According to r²SCAN, the (110) facet of monoclinic Pr2AlGe6 (praseodymium aluminum germanide) (space group C2/m) (outermost layer 2 Ge, subsurface 2 Ge) has a work function of 4.4 eV.

According to r²SCAN, the (111) surface of MoZn6 (space group Fm-3m) (ending in MoZn3 over 3 Zn) has a work function of 4.2 eV.

According to r²SCAN, the (001) facet of tetragonal Sc2MgZr intermetallic (space group P4/mmm) (outermost layer Mg, subsurface Sc) has a work function of 3.1 eV.

At the r²SCAN level, the (101) facet of tetragonal SrNiGe3 (strontium nickel germanide) (space group I4mm) (outermost layer a half layer of Sr, subsurface Ge and Ni) shows a work function of 2.7 eV.

At the r²SCAN level, the (001) facet of orthorhombic ZnMnScS4 (zinc manganese scandium sulfide) (space group Imma) (outermost layer Zn, subsurface Mn2S4) shows a work function of 5.7 eV.

At the r2SCAN+rVV10 level, the (001) surface of Sn3Se4 (space group C2/m) (ending in Sn over Se) shows a work function of 4.3 eV.

According to r²SCAN, the (110) surface of AgCu3V4O12 (space group Im-3) (ending in 2 O over O) has a work function of 5.4 eV.

According to r²SCAN, the (001) facet of tetragonal Nb2Ir2InSb (niobium iridium indium antimonide) (space group I-42d) (outermost layer 2 Ir, subsurface Nb2InSb) has a work function of 4.3 eV.

At the r2SCAN+rVV10 level, the (310) surface of Ti3Te5 (space group P-1) (ending in Ti3Te5 over Ti3Te5) shows a work function of 4.9 eV.

At the r²SCAN level, the L12 FePd3(111) surface (outermost layer FePd3, subsurface FePd3) shows a work function of 4.9 eV.

According to r²SCAN, the (10-11) surface of KCu4As2 (space group R-3m) (ending in half a plane of K over Cu) has a work function of 3.4 eV.

At the r²SCAN level, the (001) facet of tetragonal Ce2WC2 (cerium tungsten carbide) (space group P4_2/mnm) (outermost layer 2 Ce, subsurface C) shows a work function of 2.8 eV.